According to DFT-LDA, a trigonal Si2CGe(11-20) slab in P3m1 (6.9 Å film) has an ionization potential of 4.46 eV.
According to DFT-LDA, a sheet of PbSnO2 in P4mm (2 layers) (remark: doubtful) has an ionization potential of 5.66 eV.
At the DFT (PBE) level, a rhombohedral MgZnO2(11-20) slab in R-3m (7.5 Å film) shows an ionization potential of 4.42 eV.
According to DFT (PBEsol), a trigonal In2GaP3(11-20) slab in P3m1 (8.1 Å film) has an ionization potential of 5.28 eV.
According to PBE0@PBE, a rhombohedral zinc silicon nitride(11-20) slab in R3m (9.2 Å film) has an ionization potential of 6.80 eV.
According to SCAN, the (110) surface of zinc-blende CdS in F-43m (8.2 Å film) has an ionization potential of 6.29 eV. When CdS (phase not stated) is measured, the ionisation energy is 6.7 eV (single crystal, (110) face, 1x1 surface).
At the DFT (PBEsol) level, the (11-20) surface of CuPt-ordered In2AsSb in R3m (6.7 Å film) shows an ionization potential of 4.75 eV.
At the HSE06@PBE level, a LiNbO3-type lithium tantalate(11-20) slab (10.4 Å film) shows an ionization potential of 7.86 eV.